Computed values

strontium nickel germanide (SrNi2Ge) (R-3m) was studied in r²SCAN, where its bulk modulus equals 81 GPa. Within r²SCAN+rVV10, ordered Cd0.875Zn0.125Te (F-43m) is found to have a bulk modulus of 44 GPa. intermetallic Fe5Co2 (R-3m) was studied in r²SCAN, where its bulk modulus equals 196 GPa. Within r²SCAN+rVV10, W6B2Se6S9 (P31m) is found to have a bulk modulus of 49 GPa. Within r²SCAN+rVV10, tin antimonide (SnSb4) (R-3m) is found to have a bulk modulus of 61 GPa. magnesium bismuth nitride (Mg3BiN) (P63/mmc) was studied in r²SCAN, where its bulk modulus equals 78 GPa. Within r²SCAN, Lu2MoCo2 (Immm) is found to have a bulk modulus of 114 GPa. Sc2AsS (R-3m) was studied in r²SCAN, where its bulk modulus equals 96 GPa. Within r²SCAN+U, MgMoO4 (magnesium molybdate) (P21/m) is found to have a bulk modulus of 59 GPa. cobalt nickel zinc silicide (CoNi4Zn2Si8) (C2/m) was studied in r²SCAN, where its bulk modulus equals 165 GPa. CdAl2GeN4 (Pmn21) was studied in r²SCAN+rVV10, where its bulk modulus equals 190 GPa. MgGa2As2Se4 (R-3m) was studied in r²SCAN+rVV10, where its bulk modulus equals 35 GPa.